Computed values

thallium gallium ditelluride in I4/mcm, No. 140, (100) facet, outermost layer Te, subsurface TlGa | r2SCAN+rVV10 | surface energy 0.32 J/m²
Rb2C2O4 in Pbam, (021) surface, ending in O over Rb | r2SCAN | surface energy 0.24 J/m²
LiScSi2O6 in C2/c, (110) surface, ending in O over Sc | r2SCAN | surface energy 0.95 J/m²
MnPd<sub>7</sub> in Cmmm, No. 65, (041) facet, outermost layer MnPd<sub>7</sub>, subsurface MnPd<sub>7</sub> | r2SCAN | surface energy 1.52 J/m²